Computed values

At the PBEsol+DMFT level, Ba2TiTaO6 (space group P4/mmm) shows a largest local d moment surviving at long times in the paramagnet of 0.231 Bohr magnetons, an instantaneous d-shell moment (maximum over sites) of 1.246 Bohr magnetons and a quasiparticle mass enhancement factor m*/mb of 1.306.

At the PBEsol+DMFT level, Cr2In (space group I4/mmm) shows a largest local d moment surviving at long times in the paramagnet of 0.396 Bohr magnetons, an instantaneous d-shell moment (maximum over sites) of 2.050 Bohr magnetons and a quasiparticle mass enhancement factor m*/mb of 1.459.

According to PBEsol+DMFT, Hf2TiS6 (space group P-3m1) (under biaxial strain of +2% in the (0001) plane, other dimensions fixed) has a largest local d moment surviving at long times in the paramagnet of 0.000 Bohr magnetons and an instantaneous d-shell moment (maximum over sites) of 1.410 Bohr magnetons.

At the PBEsol+DMFT level, YNiSi (space group P63/mmc) shows a largest local d moment surviving at long times in the paramagnet of 0.074 Bohr magnetons, an instantaneous d-shell moment (maximum over sites) of 0.999 Bohr magnetons and a quasiparticle mass enhancement factor m*/mb of 1.153.

At the PBEsol+DMFT level, V4Mn2Ir5Ru (space group I4/mmm) shows a largest local d moment surviving at long times in the paramagnet of 3.509 Bohr magnetons and an instantaneous d-shell moment (maximum over sites) of 3.681 Bohr magnetons.

At the PBEsol+DMFT level, LaRh2PtB (space group P4/mmm) shows a largest local d moment surviving at long times in the paramagnet of 0.043 Bohr magnetons, an instantaneous d-shell moment (maximum over sites) of 1.202 Bohr magnetons and a quasiparticle mass enhancement factor m*/mb of 1.069.

At the PBEsol+DMFT level, Co3NiAl4 (space group Im-3m) shows a largest local d moment surviving at long times in the paramagnet of 0.248 Bohr magnetons, an instantaneous d-shell moment (maximum over sites) of 1.330 Bohr magnetons and a quasiparticle mass enhancement factor m*/mb of 1.490.

At the PBEsol+DMFT level, Zr4V4Al3Ga (space group Amm2) shows a largest local d moment surviving at long times in the paramagnet of 0.393 Bohr magnetons, an instantaneous d-shell moment (maximum over sites) of 1.955 Bohr magnetons and a quasiparticle mass enhancement factor m*/mb of 1.234.

At the PBEsol+DMFT level, La2Ni8AlSi (space group Immm) shows a largest local d moment surviving at long times in the paramagnet of 0.065 Bohr magnetons, an instantaneous d-shell moment (maximum over sites) of 1.009 Bohr magnetons and a quasiparticle mass enhancement factor m*/mb of 1.326.

At the PBEsol+DMFT level, FeNi2Cu (space group P4/mmm) shows a largest local d moment surviving at long times in the paramagnet of 2.236 Bohr magnetons and an instantaneous d-shell moment (maximum over sites) of 2.593 Bohr magnetons.

According to PBEsol+DMFT, CoAg7 (space group I4/mmm) (remark: not the ground state) has a largest local d moment surviving at long times in the paramagnet of 1.895 Bohr magnetons and an instantaneous d-shell moment (maximum over sites) of 1.966 Bohr magnetons.

At the PBEsol+DMFT level, PdPtAgAl (space group I4/mmm) shows a largest local d moment surviving at long times in the paramagnet of 0.000 Bohr magnetons, an instantaneous d-shell moment (maximum over sites) of 0.672 Bohr magnetons and a quasiparticle mass enhancement factor m*/mb of 1.007.

At the PBEsol+DMFT level, AlTiZnGa (space group Pmmm) shows a largest local d moment surviving at long times in the paramagnet of 0.102 Bohr magnetons, an instantaneous d-shell moment (maximum over sites) of 1.668 Bohr magnetons and a quasiparticle mass enhancement factor m*/mb of 1.135.

According to PBEsol+DMFT, FeGe2 (space group I4/mcm) (-0.8% uniaxial strain along [001]) has a largest local d moment surviving at long times in the paramagnet of 0.929 Bohr magnetons, an instantaneous d-shell moment (maximum over sites) of 1.896 Bohr magnetons and a quasiparticle mass enhancement factor m*/mb of 2.651.

At the PBEsol+DMFT level, CoB (cobalt monoboride) (space group Pnma) ((010)-plane biaxial strain: +1.5%) shows a largest local d moment surviving at long times in the paramagnet of 0.040 Bohr magnetons, an instantaneous d-shell moment (maximum over sites) of 1.412 Bohr magnetons and a quasiparticle mass enhancement factor m*/mb of 1.302.

According to PBEsol+DMFT, Zr6Cr3Ir2Au (space group Cmmm) has a largest local d moment surviving at long times in the paramagnet of 1.415 Bohr magnetons, an instantaneous d-shell moment (maximum over sites) of 2.423 Bohr magnetons and a quasiparticle mass enhancement factor m*/mb of 1.717.

According to PBEsol+DMFT, MnGaGe (space group Fmmm) (remark: doubtful: the result may owe much to the strain of another method's geometry) has a largest local d moment surviving at long times in the paramagnet of 2.366 Bohr magnetons and an instantaneous d-shell moment (maximum over sites) of 2.871 Bohr magnetons.

At the PBEsol+DMFT level, V6Sn2O (space group Fm-3m) shows a largest local d moment surviving at long times in the paramagnet of 0.550 Bohr magnetons, an instantaneous d-shell moment (maximum over sites) of 1.958 Bohr magnetons and a quasiparticle mass enhancement factor m*/mb of 1.630.

According to PBEsol+DMFT, MnNiGa (space group P63/mmc) has a largest local d moment surviving at long times in the paramagnet of 3.149 Bohr magnetons and an instantaneous d-shell moment (maximum over sites) of 3.394 Bohr magnetons.

At the PBEsol+DMFT level, Ni2Ga2Sn (space group P-3m1) ((0001)-plane biaxial strain: -4.5%) shows a largest local d moment surviving at long times in the paramagnet of 0.026 Bohr magnetons, an instantaneous d-shell moment (maximum over sites) of 0.938 Bohr magnetons and a quasiparticle mass enhancement factor m*/mb of 1.107.

According to PBEsol+DMFT, Mn3FeNi2 (space group P4/mmm) has a largest local d moment surviving at long times in the paramagnet of 3.587 Bohr magnetons and an instantaneous d-shell moment (maximum over sites) of 3.730 Bohr magnetons.

At the PBEsol+DMFT level, Cu2Ni2AsP (space group P4mm) shows a largest local d moment surviving at long times in the paramagnet of 0.071 Bohr magnetons, an instantaneous d-shell moment (maximum over sites) of 0.983 Bohr magnetons and a quasiparticle mass enhancement factor m*/mb of 1.187.

At the PBEsol+DMFT level, WCo2Ni (space group P4/mmm) shows a largest local d moment surviving at long times in the paramagnet of 0.066 Bohr magnetons, an instantaneous d-shell moment (maximum over sites) of 1.449 Bohr magnetons and a quasiparticle mass enhancement factor m*/mb of 1.252.

According to PBEsol+DMFT, V3W5 (space group Im-3m) ((110)-plane biaxial strain: -1.5%) has a largest local d moment surviving at long times in the paramagnet of 0.118 Bohr magnetons, an instantaneous d-shell moment (maximum over sites) of 1.779 Bohr magnetons and a quasiparticle mass enhancement factor m*/mb of 1.086.